Calculated properties

We ran r2SCAN+rVV10 on Bi$_2$BaAs$_2$ (R-3m) and found that its real part of the dielectric function at 633 nm is 8.9 and its optical dielectric constant (imaginary part, 633 nm) is 13.